Simulation summary

According to DFT (r2SCAN), tetragonal Au5Bi4 intermetallic [I4/mmm] has an absorption of a small sphere in water (400 to 700 nm) of 12 μm²/μm³ and an absorption of a small sphere in water (700 to 1350 nm) of 3.2 μm²/μm³.